First-principles data

Within r²SCAN+rVV10, Cu3SiTe4 (I-42m) is found to have a volume of 25.2 Å3/atom.